Simulation summary

Ca2 Ga2 Rh1 [C2/m] by r2SCAN → G 26.5 GPa, E-modulus 68.8 GPa, Poisson's ratio 0.30, ρ 4.83 g/cm³, bulk modulus under hydrostatic loading 55.0 GPa, universal anisotropy factor AU 0.97
Ga1 La1 Pt1 [Pnma] by r2SCAN → G 26.0 GPa, E-modulus 71.8 GPa, Poisson's ratio 0.38, ρ 10.3 g/cm³, bulk modulus under hydrostatic loading 99.4 GPa, universal anisotropy factor AU 0.57
NiMnSe2 [P-3m1] by r2SCAN → G 38.1 GPa, E-modulus 98.8 GPa, Poisson's ratio 0.30, ρ 6.33 g/cm³, bulk modulus under hydrostatic loading 81.4 GPa, universal anisotropy factor AU 0.03
NdNiAl [P-62m] by r2SCAN → G 37.4 GPa, E-modulus 98.2 GPa, Poisson's ratio 0.31, ρ 6.61 g/cm³, bulk modulus under hydrostatic loading 86.5 GPa, universal anisotropy factor AU 0.38
Co1 Hf1 Ir1 Zr1 [F-43m] by r2SCAN → G 73.9 GPa, E-modulus 195 GPa, Poisson's ratio 0.32, ρ 12.7 g/cm³, bulk modulus under hydrostatic loading 177 GPa, universal anisotropy factor AU 0.00
O24 P6 Sb1 V3 [P1] by r2SCAN → G 46.6 GPa, E-modulus 112 GPa, Poisson's ratio 0.20, ρ 3.22 g/cm³, bulk modulus under hydrostatic loading 61.7 GPa, universal anisotropy factor AU 0.83
I1 La5 Pb3 [P6_3/mcm] by r2SCAN → G 28.8 GPa, E-modulus 72.4 GPa, Poisson's ratio 0.26, ρ 7.89 g/cm³, bulk modulus under hydrostatic loading 48.6 GPa, universal anisotropy factor AU 0.13
Ga1 Zn3 Zr3 [Imm2] by r2SCAN → G 69.5 GPa, E-modulus 173 GPa, Poisson's ratio 0.25, ρ 7.05 g/cm³, bulk modulus under hydrostatic loading 113 GPa, universal anisotropy factor AU 0.35